{"formula": "rutile SnO2", "sg": "P42/mnm", "case": "started as Imma", "xc": "PBE", "elastic constant C44 [GPa]": 84.70, "energy relative to the rutile structure [meV/atom]": -0.07, "experiment": "C44 103.1 GPa (cassiterite (rutile structure), 298 K)"}
{"formula": "rhombohedral CuGaPCl", "sg": "R3m", "case": "+1.5% uniaxial deformation along [0001]", "xc": "PBE", "remark": "without LO-TO splitting", "highest zone-center phonon [cm⁻¹]": 384}
{"formula": "orthorhombic NiIr", "sg": "Imma", "xc": "PBE", "magnetic moment [μB per atom]": 0.1}
{"formula": "tetragonal BaSrZr2O6", "sg": "P4/mmm", "xc": "PBEsol", "lattice constant a [Å]": 4.157, "lattice constant c [Å]": 8.314, "density [g/cm³]": 5.817, "mean distance to the nearest neighbour [Å]": 2.242, "shortest distance from Sr to its first shell of neighbours [Å]": 2.901, "longest distance from Sr to its first shell of neighbours [Å]": 2.940}
{"formula": "trigonal ordered Cd0.5Zn0.5S", "sg": "P3m1", "case": "+2% (10-10) biaxial strain", "xc": "PBEsol", "theoretical band gap [eV]": 1.0}
{"formula": "InGa3As4", "sg": "P-43m", "xc": "PBEsol+D3", "shear modulus (Hill average) [GPa]": 37.36, "Young's modulus (Hill average) [GPa]": 95.15, "elastic constant C11 [GPa]": 104.0, "elastic constant C12 [GPa]": 53.03, "elastic constant C44 [GPa]": 48.24}
{"formula": "tetragonal ordered Sc0.5In0.5N", "sg": "P4/mmm", "case": "+0.5% uniaxial deformation along [110]", "xc": "r²SCAN", "electron effective mass [electron masses]": 0.13}
{"formula": "hexagonal MoPt", "sg": "P-6m2", "xc": "PBEsol", "remark": "without LO-TO splitting", "highest zone-center phonon [cm⁻¹]": 218}
{"formula": "trigonal TaNbS3Se", "sg": "P3m1", "xc": "LDA (VWN)", "density of states within about 0.2 eV of the Fermi level [states/eV per atom]": 0.839}
{"formula": "tetragonal ScInAlN3", "sg": "I4mm", "case": "-1% uniaxial deformation along [110]", "xc": "PET-OMAD-S (machine-learned potential)", "volume [Å³ per atom]": 11}
{"formula": "rhombohedral FeInO3", "sg": "R32", "xc": "PBEsol", "magnetic moment [μB per atom]": 0.0}
{"formula": "tetragonal PbSi4Ge5", "sg": "I-4m2", "xc": "PET-OMAD-S (machine-learned potential)", "elastic constant C44 [GPa]": 18.21, "Poisson's ratio (Hill average)": 0.340, "longitudinal speed of sound in a polycrystal [km/s]": 4.486, "transverse speed of sound in a polycrystal [km/s]": 2.211, "elastic Debye temperature [K]": 259.9}
{"formula": "HfVMo2", "sg": "P2/m", "xc": "r²SCAN", "lowest optical phonon at the zone centre (negative if imaginary) [cm⁻¹]": 121.3}
{"formula": "HfSn2STe4Se", "case": "sheet", "xc": "PBE", "remark": "doubtful", "work function [eV]": 5.4}
{"formula": "orthorhombic Ge2Si", "sg": "Pmn21", "case": "-4.5% uniaxial deformation along [001]", "xc": "LDA", "remark": "doubtful", "energy relative to the unstrained cell [meV/atom]": 13.47}
{"formula": "monoclinic RbMg4ScAs4", "sg": "P2/m", "case": "+3% (001) biaxial strain, out-of-plane dimension fixed", "xc": "PBEsol", "mean distance to the nearest neighbour [Å]": 2.725, "shortest distance from Rb to its first shell of neighbours [Å]": 3.193, "longest distance from Rb to its first shell of neighbours [Å]": 3.775}
{"formula": "orthorhombic SrFe2Nb2O9", "sg": "Aea2", "xc": "PBE+U", "volume [Å³ per atom]": 14}
{"formula": "In3SbTe6", "case": "sheet, on the lattice of Bi3SbTe6", "xc": "HSE06", "remark": "doubtful", "ionization energy [eV]": 5.6}
{"formula": "rhombohedral Bi2FeAlO6", "sg": "R3", "case": "-1% (0001) biaxial strain", "xc": "PBE+U", "remark": "not the ground state", "theoretical band gap [eV]": 1.9}
{"formula": "monoclinic ZnC2Se2", "sg": "Pc", "case": "+2.4% (010) biaxial strain, out-of-plane dimension fixed", "xc": "PBEsol", "mean distance to the nearest neighbour [Å]": 1.817, "shortest distance from Zn to its first shell of neighbours [Å]": 2.128, "longest distance from Zn to its first shell of neighbours [Å]": 2.566}
{"formula": "hexagonal Sc2YAlO6", "sg": "P-6m2", "xc": "r2SCAN0", "theoretical band gap [eV]": 6.2}
{"formula": "hexagonal Pt2Si", "sg": "P63/mmc", "case": "P = 12 GPa", "xc": "PBEsol", "lattice constant a [Å]": 4.093, "density [g/cm³]": 16.77, "mean distance to the nearest neighbour [Å]": 2.495, "shortest distance from Pt to its first shell of neighbours [Å]": 2.363, "change in volume [%]": -5.471, "experiment": "Pt2Si (I4/mmm) at ambient pressure: density 16.268 g/cm³ (X-ray)"}
{"formula": "orthorhombic CaI2", "sg": "Pnnm", "case": "+0.8% uniaxial deformation along [010]", "xc": "r²SCAN", "volume [Å³ per atom]": 42}
{"formula": "monoclinic Rb2Ni2Ta4O13", "sg": "C2/m", "xc": "r²SCAN", "magnetic moment [μB per atom]": 0.2}